First-principles data

crystal  space group  case  theory  result
hafnium niobium nitride HfNb3N4  P-6m2, hexagonal  -  GGA-PBEsol  energy of formation -1.50 eV per atom
gallium aluminum nitride Ga3AlN4  P-43m, cubic  +0.8% (001) biaxial strain  PET-MAD-S 1.6+D3(BJ) (machine-learned potential)  energy relative to the unstrained cell 1.235 meV/atom; mean in-plane stress, positive in tension 2.186 GPa
Pd-Ni compound PdNi  P-3m1, trigonal  -  GGA-PBEsol  net moment 0.49 μB per atom
Zn4OSe3  R3m, rhombohedral  -  GGA-PBEsol  energy of formation -0.72 eV per atom